DFT results

r2SCAN+rVV10 with HSE06 band edges predicts that a TiNiSn(100)/Ba2ZrO4(001) heterostructure has a VBO (TiNiSn − Ba2ZrO4) of 2.18 eV and a CBO (TiNiSn − Ba2ZrO4) of -1.83 eV. r2SCAN+rVV10 with HSE06 band edges predicts that a MgGeP2(001)/AlInAs2(001) [zincblende (100)] heterostructure (remark: not checked against measurements) has a VBO (MgGeP2 − AlInAs2) of -0.53 eV and a CBO (MgGeP2 − AlInAs2) of 0.16 eV. r2SCAN+rVV10 with HSE06 band edges predicts that a hexagonal Si3N4(10-10)/BaSe3(101) heterostructure has a VBO (Si3N4 − BaSe3) of -1.11 eV and a CBO (Si3N4 − BaSe3) of 2.83 eV. r2SCAN+rVV10 with dielectric-dependent hybrid r2SCAN band edges predicts that F-43m AlSb(110) on I-42d AgGaTe2(110) (remark: not checked against measurements) has a VBO (AlSb − AgGaTe2) of 0.14 eV and a CBO (AlSb − AgGaTe2) of 0.66 eV.